Computed values

[r2SCAN meta-GGA] InGaZnO4 quenched into the amorphous state at 270 K ps⁻¹, O atom (bonded to 1 In and 2 Ga; 2.45 Å from the defect) at interstitial H (charge -1; as H on metal; nearest metals Ga at 1.7 Å, In at 2.0 Å, In at 2.7 Å, Ga at 3.1 Å and Ga at 3.1 Å) (remark: such values missed their lab check; a learned potential made the glass; usually not the lowest form at this charge): quadrupole coupling C_Q of ¹⁷O = 4.26 MHz, field-gradient asymmetry η = 0.77